Calculated properties

- Cd3BAsO3 (P63/mmc, no. 194): SevenNet-l3i5 (machine-learned potential) volume 16 Å³ per atom
- BeZn2Se3 (P3m1, no. 156): r2SCAN meta-GGA energy of formation -0.8 eV per atom
- sulfur mononitride (P21/c, no. 14), at 6 GPa: HSE06+D3 (remark: without LO-TO splitting) top optical phonon 1027 cm⁻¹
- CdZn2Se2Te (P3m1, no. 156): DFT (PBEsol) elastic constant C44 17.41 GPa, Poisson's ratio (Hill average) 0.332, longitudinal speed of sound in a polycrystal 3.776 km/s, transverse speed of sound in a polycrystal 1.895 km/s, elastic Debye temperature 213.5 K
- TiHfNi (Fmmm, no. 69): DFT (PBEsol) energy of formation -0.3 eV per atom
- VAu5 (P2/m), +0.75% biaxial strain in the (001) plane: r2SCAN meta-GGA volume 17 Å³ per atom
- GeTiO3 (P21/m, no. 11): r²SCAN+rVV10 density 4.218 g/cm³, mean distance to the nearest neighbour 1.831 Å, lattice constant a 6.160 Å, lattice constant b 3.491 Å, lattice constant c 6.831 Å, β of the conventional cell 115.4 °
- ordered Ca2Ta0.5Nb0.5As3 (C2, no. 5): r2SCAN meta-GGA mean distance from the As site to its first shell of neighbours 2.763 Å
- ordered Hg0.25Zn0.75Te (R3m, no. 160): r2SCAN meta-GGA lowest optical phonon at the zone centre (negative if imaginary) 22.45 cm⁻¹, mean lattice thermal conductivity at 300 K 2.481 W/(m K), lattice thermal conductivity across the c axis at 300 K 3.091 W/(m K), mean lattice thermal conductivity at 300 K with a single isotope of each element 2.537 W/(m K)
- Ru4Al3Sn (Pmmm, no. 47): HSE06 hybrid DFT density of states within about 0.2 eV of the Fermi level 0.507 states/eV per atom, shear modulus (Hill average) 121.1 GPa, Young's modulus (Hill average) 307.2 GPa, Poisson's ratio (Hill average) 0.269, longitudinal speed of sound in a polycrystal 6.523 km/s, transverse speed of sound in a polycrystal 3.668 km/s
- V3O4 (I4/mmm, no. 139), on the lattice of Ti3O4: rVV10 (remark: doubtful) theoretical band gap 0.0 eV
- In3As2Sb (I-4m2, no. 119): PET-OMAD-S (machine-learned potential) elastic constant C44 29.39 GPa, Poisson's ratio (Hill average) 0.302, Vickers hardness (empirical estimate) 3.294 GPa, longitudinal speed of sound in a polycrystal 3.700 km/s, transverse speed of sound in a polycrystal 1.969 km/s, elastic Debye temperature 210.1 K